Computed values

Within r2SCAN, YRhAg2 (space group #139) is found to have a CIELAB lightness L* of 74, a CIE 1976 a* coordinate of 3, a b* of -1 and a C*ab of 3.